| compound | symmetry | case | functional | remark | result | expt. |
|---|---|---|---|---|---|---|
| T-phase (P42/nmc) HfO2 (112) film with 7 layers of metal ions and vacuum on both sides | - | hkl relative to a 3.6 Å × 3.6 Å × 5.2 Å cell, unpassivated | one-shot HSE06 on r2SCAN+rVV10 orbitals and geometries | not checked against measurements | surface energy (mean of both faces) 1.52 J/m2 | - |
| free-standing (101) slab of monoclinic (P21/c) ZrO2 with 8 cation layers | - | H2O uptake: 3 per 42 Å² per face | PBEsol on r2SCAN+rVV10 geometries | the same calculation in r2SCAN+rVV10 missed its lab check | surface energy (mean of both faces, relative to the crystal and free H2O at 0 K) -0.04 J/m2; energy change from the bare film (per H2O taken up, negative if favorable) -1.422 eV | - |
| cobalt metal | P6_3/mmc, hexagonal | (10-12) face, unreconstructed stepped surface, (10-11) terraces with closely spaced top two planes, edge termination second lowest in PBEsol energy, with 7-fold coordinated Co as its least coordinated atom | DFT (PBEsol) | not checked against measurements | surface energy 3.03 J/m2 | Co (Fm-3m): mean surface energy 2.282 J/m² (high temperature, near melting point) |
| titanium(III) nitride | Fm-3m, cubic | (335) face, unreconstructed vicinal of Ti-terminated (111), edge termination lowest in energy in PBEsol at midpoint chemical potentials, minimum coordination 3 (on N), Δn_N = +1.3 per period relative to crystal and terraces | LDA on rescaled PBEsol geometries | not checked against measurements | surface energy (chemical potentials midway between the pure elements' limits) 3.75 J/m2 | - |
| a free-standing (100) film of 6 cation layers cut from cubic (fluorite, Fm-3m) CeO2 | - | with 1 × (O replaced by 2 Cl) on each face per 29 Å² cell | one-shot HSE06 on r2SCAN+rVV10 orbitals and geometries | not checked against measurements | surface energy (mean of both faces, relative to the crystal and free HCl and H2O at 0 K) 0.50 J/m2; energy relative to the bulk cubic (fluorite, Fm-3m) phase and free HCl and H2O at 0 K 153.2 meV per cation; energy change from the bare film (per O replaced by 2 Cl, taking up HCl and giving off H2O, negative if favorable) -1.856 eV; change in ionisation energy from the bare film (from the bulk band edge, mean of both faces) 1.45 eV | - |
| wolfram | Im-3m, cubic | (523) face, non-reconstructed, misoriented from the (211) plane | r2SCAN+rVV10 on rescaled PBEsol geometries | not checked against measurements | surface energy 4.17 J/m2 | W (Im-3m): mean surface energy 2.9 J/m² (crystal-vapor) |
| brookite TiO2(001) (Pbca, free-standing slab, 6 cation layers) | - | planes indexed in a 9.2 Å × 5.4 Å × 5.1 Å cell, 3 O → 2 N exchanges at a coverage of 1 per 50 Å² cell on each face | PBEsol on r2SCAN+rVV10 geometries | not checked against measurements | surface energy (mean of both faces, relative to the crystal and free NH3 and H2O at 0 K) 2.31 J/m2; energy change from the bare film (per 3 O replaced by 2 N, taking up NH3 and giving off H2O, negative if favorable) 3.980 eV; magnitude of the difference between its faces' vacuum levels 0.00 eV | - |
| antipolar Pbca Hf0.5Zr0.5O2 (010) slab in vacuum (6 cation layers) | - | indices based on a 10.0 × 5.2 × 5.1 Å unit cell, alternating Hf/Zr layers, 2 NH substituted for O per 51 Å² on each side | PBEsol on r2SCAN+rVV10 geometries | not checked against measurements | surface energy (mean of both faces, relative to the crystal and free NH3 and H2O at 0 K) 2.19 J/m2; energy relative to the bulk monoclinic (P21/c) phase and free NH3 and H2O at 0 K 619.4 meV per cation; energy of the crystal that it was cut from relative to the bulk monoclinic (P21/c) phase 40.9 meV per cation | - |
| 6-cation-layer free-standing (100) slab of α-PbO2-structured GeO2 (Pbcn) | - | top and bottom surfaces each with 1 HF added per 25 Å², Miller indices of the 4.3 × 5.3 × 4.8 Å cell | r2SCAN+rVV10 | not checked against measurements | surface energy (mean of both faces, relative to the crystal and free HF at 0 K) 0.60 J/m2; energy relative to the bulk rutile (P42/mnm) phase and free HF at 0 K 258.7 meV per cation; energy of the crystal that it was cut from relative to the bulk rutile (P42/mnm) phase 99.7 meV per cation; energy change from the bare film (per HF taken up, negative if favorable) -2.381 eV | - |
| nickel | Fm-3m, cubic | (3 -1 1) facet, non-reconstructed, misoriented from the (100) plane | RPBE on rescaled PBEsol geometries | not checked against measurements | surface energy 2.02 J/m2 | - |
| β-Ga2O3(010) slab in vacuum (10 cation layers, bulk space group C2/m) | - | indices referred to a 12.2 × 3.0 × 5.8 Å cell, 3 O adsorbed as peroxide per 69 Å² surface cell on each side | r2SCAN on r2SCAN+rVV10 geometries | not checked against measurements | surface energy (mean of both faces, relative to the crystal and free O2 at 0 K) 1.91 J/m2; energy relative to the bulk β (C2/m) phase and free O2 at 0 K 411.9 meV per cation; energy change from the bare film (per O added as a peroxide, taking up O2, negative if favorable) 0.549 eV; magnitude of the difference between its faces' vacuum levels 0.00 eV | - |
| 6-cation-layer free-standing (001) slab of α-PbO2-structured SnO2 (Pbcn) | - | indices based on a 4.7 × 5.7 × 5.2 Å unit cell, 2×1 supercell, coverage of 3 HF per 54 Å² on each side | one-shot HSE06 on r2SCAN+rVV10 orbitals and geometries | not checked against measurements | surface energy (mean of both faces, relative to the crystal and free HF at 0 K) -0.09 J/m2; energy relative to the bulk rutile (P42/mnm) phase and free HF at 0 K 34.3 meV per cation; energy of the crystal that it was cut from relative to the bulk rutile (P42/mnm) phase 59.5 meV per cation; energy change from the bare film (per HF taken up, negative if favorable) -1.852 eV | - |
| iridium | Fm-3m, cubic | (3 3 -1) facet, non-reconstructed, misoriented from the (110) plane | LDA on rescaled PBEsol geometries | not checked against measurements | surface energy 3.31 J/m2 | - |
| 6-cation-layer α-Al2O3(11-20) slab (corundum, R-3c) in vacuum | - | planes indexed in a 4.8 Å × 4.8 Å × 13.0 Å cell, 3 O → 2 N exchanges at a coverage of 1 per 36 Å² cell on each face | LDA on r2SCAN+rVV10 geometries | not checked against measurements | surface energy (mean of both faces, relative to the crystal and free NH3 and H2O at 0 K) 4.69 J/m2; energy relative to the bulk α (corundum, R-3c) phase and free NH3 and H2O at 0 K 867.2 meV per cation; energy change from the bare film (per 3 O replaced by 2 N, taking up NH3 and giving off H2O, negative if favorable) 5.072 eV; magnitude of the difference between its faces' vacuum levels 0.00 eV | - |
| freestanding (100)-oriented film of rocksalt AlN (Fm-3m, 8 cation layers thick) | - | 2×2 slab model with a 32 Å² cross section, 2 H2O added to each of its two faces | r2SCAN on r2SCAN+rVV10 geometries | the same calculation in r2SCAN+rVV10 missed its lab check; it may have no barrier to the lower form; only metastable | surface energy (mean of both faces, relative to the crystal and free H2O at 0 K) -0.73 J/m2; energy change from the bare film (per H2O taken up, negative if favorable) -2.303 eV | - |